Compound  Symmetry  Functional  Theoretical band gap [eV]
Cr2Li2S6Ti  #12  DFT (r2SCAN)  1.09
BaNiF4  Cmc21  GW (G₀W₀@r2SCAN)  7.16